First-principles data

Calculations on YBi2 [#64] with PW91 yield a heat of formation of -0.58 eV atom⁻¹.
Calculations on YNbO4 (yttrium orthoniobate) [#119] with r2SCAN meta-GGA yield a heat of formation of -3.38 eV atom⁻¹.
Calculations on Nb2W5 [C2/m] with MACE-MPA-0 (machine-learned potential) yield a heat of formation of -0.06 eV atom⁻¹.
Calculations on DyFeSn2 [Cmcm] with DFT (PBE) yield a heat of formation of -0.26 eV atom⁻¹.
With RPBE, we obtain for Cu3Cd [#47] (remark: doubtful: it includes the strain energy of another functional's geometry) a heat of formation of 0.10 eV atom⁻¹.
With MACE-MPA-0 (machine-learned potential), we obtain for TaZrC [#156] a heat of formation of -0.59 eV atom⁻¹.
Calculations on Tl3V5O14 [#157] with PBE+U yield a heat of formation of -2.13 eV atom⁻¹.
Calculations on GaAlSe3 [#8] with DFT-LDA yield a heat of formation of -0.67 eV atom⁻¹.
Calculations on auricupride (AuCu3) with DFT (PBE) yield a heat of formation of -0.05 eV atom⁻¹. Experiment gives it a formation enthalpy of -26.8 kJ/mol (L12).
With DFT-LDA, we obtain for MgSnO2 [#99] a heat of formation of -2.01 eV atom⁻¹.
Calculations on Hf3ZrO8 [#25] with r2SCAN+rVV10 (remark: doubtful: it includes the strain energy of another functional's geometry) yield a heat of formation of -3.81 eV atom⁻¹.
Calculations on MgO (magnesia) with DFT-LDA (remark: doubtful: it includes the strain energy of another functional's geometry) yield a heat of formation of -3.07 eV atom⁻¹. Experiment gives it a formation enthalpy of -602 kJ/mol (298 K).